Simulation summary

r²SCAN with HSE06's shift predicts that glassy Te83Si17 (remark: a learned potential made the glass) has a refractive index at 1550 nm of 3.930.